{"compound": "O vacancy near the interface of SiO₂ on Si-strained Si₀.₅Ge₀.₅(001)", "system": "2.0 Å into the amorphous SiO2 from interface 1, total charge 0, reaction: Si-Si + HF → Si-F + H-Si", "method": "r²SCAN+rVV10", "remark": "one path at one site in one model; an end point may not be fully relaxed; the path dips below its end; the products have a lower arrangement; not checked against measurements", "relative energy of the final state (zero: separated neutral site and HF gas molecule) [eV]": -0.96}